With r²SCAN, we obtain for In on Hf's site next to S on O's site in monoclinic HfO2 in P21/c (charge -1, on the O site with 3 Hf at 2.04 to 2.14 Å) (remark: such values missed their lab check) an O 1s XPS binding energy shift from the pristine host (initial-state approximation, one atom 2.3 Å away from the defect center) of -0.63 eV, an oxygen 1s initial-state core-level shift (CLS) in binding energy with respect to the pristine crystal, for the one atom with the lower value among 2 inequivalent types 2.4 Å from the center of the defect of -0.60 eV, an initial-state ΔE$_B$(O 1s) w.r.t. perfect crystal (one atom at r = 2.4 Å from defect center, higher-valued of 2 site types at this r) of -0.31 eV, an O 1s XPS binding energy shift from the pristine host (initial-state approximation, one atom 2.5 Å away from the defect center) of -0.72 eV, an O 1s XPS binding energy shift from the pristine host (initial-state approximation, one atom 2.9 Å away from the defect center) of -0.12 eV and an O 1s XPS binding energy shift from the pristine host (initial-state approximation, one atom 3.2 Å away from the defect center) of -0.04 eV.